Calculated properties

crystal & system & functional & remark & result \\
\hline
F-terminated α-Al2O3(0001) (15.3 F/nm²) & reaction Al* + 3 F* + Al(CH3)3(g) → Al vacancy + AlF2(CH3)(g) + AlF(CH3)2(g) at a top Al atom (originally bonded to 3 O and 3 F), surface area of 1.37 nm² per cell & ωB97M-V//r2SCAN+rVV10 & r2SCAN+rVV10 missed its lab check on which materials etch & overall energy of reaction per atom etched 4.25 eV \\
(0001) surface of β-Si3N4 with NH2 and NH coverages of 6.0 and 6.0 nm⁻² & O atom (in a molecule with no bond to the surface; bonded to C; accepting an H bond from N) of intact adsorbed acetic acid, adsorbate coverage of 0.67 per nm² & r2SCAN ΔSCF on r2SCAN+rVV10 geometries & its lab check passed, but had no case like this & O 1s core-electron binding energy (CEBE) from the adsorbate-free substrate's vacuum level on a scale anchored to one measured line 535.84 eV \\